First-principles data

crystal; space group; method; result
Ag₂MgSiSe₄(010) slab; No. 7; r2SCAN+rVV10; ionization potential (IP) 5.8 eV
MgTeO₄; No. 14; HSE06+D3; V/N 11 Å3/atom
La₃NiIr₂; No. 63; r2SCAN; "ρ 10.02 g/cm^3; decomposition energy ΔEd (compound minus competing phases) 23 meV per atom; cohesive energy 5.74 eV per atom; electronic DOS g(EF) 0.50 per eV per atom"
TiAu₃; No. 59; r2SCAN; E_f -0.4 eV per atom